Simulation summary

Q: What does DFT (PBEsol) give for Ba substituting for Rb in RbTe (Pbam) (1 in 16)?
A: The substitution energy is -0.84 eV.

Q: What does BEEF-vdW give for an In atom occupying a Sn lattice site in SnSrF6 (R-3) (sublattice concentration 1/4) (remark: doubtful: it includes the strain energy of another functional's geometry)?
A: The substitution energy is 3.55 eV.

Q: What does r2SCAN meta-GGA give for Ge substituting for Al (6-fold site) in Cu2Al3 (P-3m1) (1 in 18)?
A: The substitution energy is 1.19 eV.

Q: What does HSE06 hybrid DFT give for an As atom occupying a S lattice site (2-fold site) in BiAu5S4 (P-1) (sublattice concentration 1/12) (remark: doubtful: it includes the strain energy of another functional's geometry)?
A: The substitution energy is 0.92 eV.

Task: estimate the PET-OMat-S (machine-learned potential) result for an I atom occupying a Te lattice site in ordered Cd0.5Zn0.5S0.75Te0.25 (R3m) (sublattice concentration 1/4).
Answer: substitution energy -0.02 eV

Task: estimate the SevenNet-0 (machine-learned potential) result for a Cu atom occupying a Rh lattice site in ZnRh2Ta (I4/mmm) (sublattice concentration 1/16).
Answer: substitution energy 1.10 eV

Task: estimate the MACE-MPA-0 (machine-learned potential) result for Zr substituting for Ti (site 2 of 2) in Ti3C2N (C2/m) (1 in 15).
Answer: substitution energy 0.60 eV

Q: What does r2SCAN meta-GGA give for an As atom occupying a N lattice site (next to 4 Al) in Al3Ga2N4P (I-4m2) (sublattice concentration 1/20) (remark: doubtful)?
A: The substitution energy is 4.02 eV.

Q: What does HSE06 hybrid DFT give for Ge substituting for As (site 4 of 4) in Al7P3As4 (P1) (1 in 8) (remark: doubtful)?
A: The substitution energy is 2.38 eV.

Task: estimate the HSE06 hybrid DFT result for a Bi atom occupying a Si lattice site (site 5 of 7) in Si11C (Pmm2) (sublattice concentration 1/44) (remark: doubtful: it includes the strain energy of another functional's geometry).
Answer: substitution energy 1.68 eV

Q: What does SevenNet-0+D3(BJ) (machine-learned potential) give for a P atom occupying a Se lattice site (site 1 of 2) in NbSe2Br2 (C2/m) (sublattice concentration 1/20)?
A: The substitution energy is 0.50 eV.

Task: estimate the r2SCAN meta-GGA result for an As atom occupying a P lattice site in Cu2BaP4 (Fddd) (sublattice concentration 1/24).
Answer: substitution energy 0.26 eV

Q: What does HSE06 hybrid DFT give for a Cd atom occupying an Ag lattice site in AgPdSrBa (F-43m) (sublattice concentration 1/8) (remark: doubtful: it includes the strain energy of another functional's geometry)?
A: The substitution energy is 0.16 eV.

Task: estimate the HSE06 hybrid DFT result for a Sb atom occupying a Sn lattice site in SnPtLa (P31m) (sublattice concentration 1/9).
Answer: substitution energy 0.20 eV

Task: estimate the vdW-DF3-opt1 result for a P atom occupying an As lattice site in AlCa2GeAs (P-1) (sublattice concentration 1/6) (remark: doubtful: it includes the strain energy of another functional's geometry).
Answer: substitution energy -0.01 eV

Q: What does SCAN give for a Sb atom occupying a Te lattice site (next to 1 Nb and 2 W) in MoW2NbTe8 (Pmm2) (sublattice concentration 1/16) (remark: doubtful: it includes the strain energy of another functional's geometry)?
A: The substitution energy is 1.07 eV.

Q: What does MACE-MPA-0+D3(BJ) (machine-learned potential) give for a Tl atom occupying an In lattice site in delafossite silver indium oxide (R-3m) (sublattice concentration 1/7)?
A: The substitution energy is 2.36 eV.

Task: estimate the r2SCAN+rVV10 result for a Li atom occupying an Al lattice site in C38-type manganese aluminum germanide (sublattice concentration 1/8).
Answer: substitution energy 0.05 eV

Q: What does rVV10 give for a La atom occupying a Hf lattice site in TiHf2Se4Te2 (C2/m) (sublattice concentration 1/6)?
A: The substitution energy is -0.20 eV.

Task: estimate the r2SCAN+rVV10 result for a Ga atom occupying a Co lattice site in CoMn3V2Si2 (R3m) (sublattice concentration 1/4).
Answer: substitution energy 2.06 eV

Q: What does r2SCAN+rVV10 give for a Mo atom occupying a Ti lattice site (site 2 of 2) in D024 Pd3Ti (sublattice concentration 1/12) (remark: doubtful: it includes the strain energy of another functional's geometry)?
A: The substitution energy is 3.24 eV.

Task: estimate the MACE-MPA-0 (machine-learned potential) result for a Ce atom occupying an Y lattice site in CoYGe (P4/nmm) (sublattice concentration 1/8).
Answer: substitution energy 0.24 eV

Task: estimate the DFT (PBEsol) result for a Sb atom occupying an Al lattice site in Al2Ru (I4/mmm) (sublattice concentration 1/32).
Answer: substitution energy 1.87 eV

Q: What does TPSS give for a Bi atom occupying a S lattice site (3-fold site) in a sheet of scandium sesquisulfide (sublattice concentration 1/21) (remark: doubtful: it includes the strain energy of another functional's geometry)?
A: The substitution energy is 3.78 eV.